Computed values

PBEsol gives ScCr5 intermetallic (space group C2/m) (on the lattice of ScMo5) (remark: doubtful) a DOS near EF (about ±0.2 eV) of 1.262 states/eV per atom, a spin polarisation of the electronic states near the Fermi level of -21.58 % and a largest local spin magnetic moment μ_spin of 2.058 μB. revTPSS predicts that ZrAgNO (space group P4/mmm) has a DOS near EF (about ±0.2 eV) of 0.231 states/eV per atom and a ⟨vF⟩ of 6.222 10⁵ m/s. AM05 predicts that WAu4 (space group I4/mmm) (remark: doubtful) has a DOS near EF (about ±0.2 eV) of 0.472 states/eV per atom. PBEsol gives Ti5Pd intermetallic (space group P4/mmm) (+1.6% uniaxial strain along [001]) a DOS near EF (about ±0.2 eV) of 1.241 states/eV per atom, an E(ε) − E(0) of 0.836 meV atom⁻¹ and a uniaxial stress (tension positive) of 1.261 GPa. SG4 gives Zr2Nb2B3 (space group C2/m) a DOS near EF (about ±0.2 eV) of 0.533 states/eV per atom. HISS gives MgCrMn2B4 (magnesium chromium manganese boride) (space group Pmmm) a DOS near EF (about ±0.2 eV) of 0.188 states/eV per atom. HISS gives Ba2Mg6In intermetallic (space group P-3m1) a DOS near EF (about ±0.2 eV) of 0.474 states/eV per atom. AM05 predicts that AuSbTe2 (space group Cmmm) has a DOS near EF (about ±0.2 eV) of 0.472 states/eV per atom. revTPSS predicts that RhNiCuAl (space group Pmmm) has a DOS near EF (about ±0.2 eV) of 0.436 states/eV per atom and a ⟨vF⟩ of 3.366 10⁵ m/s. PBEsol predicts that Au2Ge (gold germanide) (space group Fm-3m) has a DOS near EF (about ±0.2 eV) of 0.392 states/eV per atom, a ⟨vF⟩ of 10.36 10⁵ m/s, a Voigt–Reuss–Hill shear modulus of 13.87 GPa, an aggregate Young's modulus Y (VRH) of 39.99 GPa, an elastic tensor component C11 of 127.2 GPa and an elastic tensor component C12 of 106.7 GPa. r2SCAN gives Sr2Pd4ZnGe3 (strontium palladium zinc germanide) (space group P-4m2) a DOS near EF (about ±0.2 eV) of 0.479 states/eV per atom. PBEsol+SOC predicts that DyCu2Ga2 intermetallic (space group I4/mmm) (remark: doubtful) has a DOS near EF (about ±0.2 eV) of 1.744 states/eV per atom.